monoclinic ordered SrCuCrTe0.5S2.5 (Pm, monoclinic), on the lattice of Ba2Cu2Cr2TeS5; WC; maximum local spin moment 3.247 μB